DFT results

At the HSE06+SOC level, electrons as charge carriers in elpasolite ScKCs2Cl6 shows a Seebeck coefficient at 900 K and a carrier concentration of 1e+18 cm⁻³ of -813 uV/K, a Seebeck coefficient at 900 K and a carrier concentration of 1e+19 cm⁻³ of -614 uV/K, a Seebeck coefficient at 900 K and a carrier concentration of 1e+20 cm⁻³ of -416 uV/K and a Seebeck coefficient at 900 K and a carrier concentration of 1e+21 cm⁻³ of -215 uV/K.